| Compound | Symmetry | Theory | Result |
|---|---|---|---|
| La2CCl | R-3m | r²SCAN | absorptive part of the interband relative permittivity at 0.5 eV 2.1; absorptive part of the interband relative permittivity at 0.75 eV 3.1; absorptive part of the interband relative permittivity at 1 eV 2.6; absorptive part of the interband relative permittivity at 1.25 eV 6.0; absorptive part of the interband relative permittivity at 1.5 eV 8.6; absorptive part of the interband relative permittivity at 2 eV 4.8 |
| MgZn | Pmma | r²SCAN | absorptive part of the interband relative permittivity at 0.5 eV 36; absorptive part of the interband relative permittivity at 0.75 eV 45; absorptive part of the interband relative permittivity at 1 eV 87; absorptive part of the interband relative permittivity at 1.25 eV 67; absorptive part of the interband relative permittivity at 1.5 eV 54; absorptive part of the interband relative permittivity at 2 eV 19 |
| La3Al2Si4 | C2/m | r²SCAN | absorptive part of the interband relative permittivity at 3 eV 13; absorptive part of the interband relative permittivity at 5 eV 7.5 |
| ScMgSi | I4/mmm | r²SCAN | absorptive part of the interband relative permittivity at 0.5 eV 26; absorptive part of the interband relative permittivity at 0.75 eV 27; absorptive part of the interband relative permittivity at 1 eV 25; absorptive part of the interband relative permittivity at 1.25 eV 22; absorptive part of the interband relative permittivity at 1.5 eV 19; absorptive part of the interband relative permittivity at 2 eV 19 |
| MgHfIr2 | P4/mmm | r²SCAN | absorptive part of the interband relative permittivity at 0.5 eV 60; absorptive part of the interband relative permittivity at 0.75 eV 41; absorptive part of the interband relative permittivity at 1 eV 35; absorptive part of the interband relative permittivity at 1.25 eV 32; absorptive part of the interband relative permittivity at 1.5 eV 31; absorptive part of the interband relative permittivity at 2 eV 23 |
| Hf6NiAs2 | P-62m | r²SCAN | absorptive part of the interband relative permittivity at 0.5 eV 40; absorptive part of the interband relative permittivity at 0.75 eV 29; absorptive part of the interband relative permittivity at 1 eV 26; absorptive part of the interband relative permittivity at 1.25 eV 25; absorptive part of the interband relative permittivity at 1.5 eV 28; absorptive part of the interband relative permittivity at 2 eV 22 |
| BaSrCu2 | P-6m2 | r2SCAN+rVV10 | absorptive part of the interband relative permittivity at 0.5 eV 64; absorptive part of the interband relative permittivity at 0.75 eV 36; absorptive part of the interband relative permittivity at 1 eV 22; absorptive part of the interband relative permittivity at 1.25 eV 20; absorptive part of the interband relative permittivity at 1.5 eV 20; absorptive part of the interband relative permittivity at 2 eV 6.6 |
| La2CuIn7 | P4mm | r²SCAN | absorptive part of the interband relative permittivity at 0.5 eV 77; absorptive part of the interband relative permittivity at 0.75 eV 61; absorptive part of the interband relative permittivity at 1 eV 52; absorptive part of the interband relative permittivity at 1.25 eV 38; absorptive part of the interband relative permittivity at 1.5 eV 30; absorptive part of the interband relative permittivity at 2 eV 27 |
| Ni2SbTe | P-3m1 | r2SCAN+rVV10 | absorptive part of the interband relative permittivity at 3 eV 12; absorptive part of the interband relative permittivity at 5 eV 8.8 |
| Zr2IrSi2 | P4/mbm | r²SCAN | absorptive part of the interband relative permittivity at 0.5 eV 3.3; absorptive part of the interband relative permittivity at 0.75 eV 13; absorptive part of the interband relative permittivity at 1 eV 15; absorptive part of the interband relative permittivity at 1.25 eV 18; absorptive part of the interband relative permittivity at 1.5 eV 19; absorptive part of the interband relative permittivity at 2 eV 22 |
| Y3CTe2 | Immm | r2SCAN+rVV10 | absorptive part of the interband relative permittivity at 0.5 eV 2.5; absorptive part of the interband relative permittivity at 0.75 eV 3.9; absorptive part of the interband relative permittivity at 1 eV 0.46; absorptive part of the interband relative permittivity at 1.25 eV 0.55; absorptive part of the interband relative permittivity at 1.5 eV 1.1; absorptive part of the interband relative permittivity at 2 eV 4.7 |
| La2Cu4InSn3 | P-4m2 | r²SCAN | absorptive part of the interband relative permittivity at 3 eV 13; absorptive part of the interband relative permittivity at 5 eV 8.6 |
| Sc2PdB6 | Pbam | r²SCAN | absorptive part of the interband relative permittivity at 3 eV 12; absorptive part of the interband relative permittivity at 5 eV 7.5 |
| CaAgSi | P-6m2 | r²SCAN | absorptive part of the interband relative permittivity at 0.5 eV 9.9; absorptive part of the interband relative permittivity at 0.75 eV 17; absorptive part of the interband relative permittivity at 1 eV 7.6; absorptive part of the interband relative permittivity at 1.25 eV 7.8; absorptive part of the interband relative permittivity at 1.5 eV 18; absorptive part of the interband relative permittivity at 2 eV 16 |
| Sb8Te9 | R-3m | r2SCAN+rVV10 | absorptive part of the interband relative permittivity at 0.5 eV 18; absorptive part of the interband relative permittivity at 0.75 eV 25; absorptive part of the interband relative permittivity at 1 eV 34; absorptive part of the interband relative permittivity at 1.25 eV 46; absorptive part of the interband relative permittivity at 1.5 eV 59; absorptive part of the interband relative permittivity at 2 eV 56 |
| PdCu4 | P4_2/m | r²SCAN | absorptive part of the interband relative permittivity at 0.5 eV 36; absorptive part of the interband relative permittivity at 0.75 eV 21; absorptive part of the interband relative permittivity at 1 eV 28; absorptive part of the interband relative permittivity at 1.25 eV 20; absorptive part of the interband relative permittivity at 1.5 eV 18; absorptive part of the interband relative permittivity at 2 eV 14 |